{"compound": "Mn5Co3Ni6", "space_group": "Cm", "method": "PET-OMat-S (machine-learned potential)", "remark": "without LO-TO splitting", "top optical phonon [cm-1]": 288}
{"compound": "CrFe3Te4", "space_group": "P-43m, #215", "method": "MACE-MPA-0 (machine-learned potential)", "remark": "without LO-TO splitting", "top optical phonon [cm-1]": 213}
{"compound": "C18H12N2O2", "space_group": "C2, #5", "system": "at p = 6 GPa", "method": "PET-OMat-S+D3(BJ) (machine-learned potential)", "remark": "without LO-TO splitting", "top optical phonon [cm-1]": 3227}
{"compound": "Ba2RuMgN", "space_group": "P4/mmm", "method": "HSE", "remark": "without LO-TO splitting", "top optical phonon [cm-1]": 595}
{"compound": "V2Mo5", "space_group": "C2/m", "method": "GGA-PBEsol", "remark": "without LO-TO splitting", "top optical phonon [cm-1]": 301}
{"compound": "AgClSrTe", "space_group": "P4/nmm, #129", "method": "PBEsol+D3(BJ)", "remark": "without LO-TO splitting", "top optical phonon [cm-1]": 250}
{"compound": "CsIO3 (cesium iodate)", "space_group": "R3m, #160", "system": "-1.6% biaxial strain parallel to (0001)", "method": "BLYP", "remark": "without LO-TO splitting", "top optical phonon [cm-1]": 641}
{"compound": "AuV", "space_group": "P4/mmm, #123", "method": "DFT-LDA", "remark": "not the ground state; doubtful; without LO-TO splitting", "top optical phonon [cm-1]": 240}
{"compound": "In2AsAl2P5", "space_group": "I-4m2", "method": "MACE-MPA-0 (machine-learned potential)", "remark": "doubtful: it relaxed to a cell whose proportions differ from the given one's by over 8%; without LO-TO splitting", "top optical phonon [cm-1]": 398}
{"compound": "Na3K3Zn2NiO6", "space_group": "P31m", "method": "PET-OMat-S (machine-learned potential)", "remark": "without LO-TO splitting", "top optical phonon [cm-1]": 647}
{"compound": "Mg3O6W", "space_group": "R3, #146", "method": "MACE-MPA-0 (machine-learned potential)", "remark": "without LO-TO splitting", "top optical phonon [cm-1]": 777}
{"compound": "CoHf4Pt3", "space_group": "Pm, #6", "method": "SevenNet-0 (machine-learned potential)", "remark": "without LO-TO splitting", "top optical phonon [cm-1]": 182}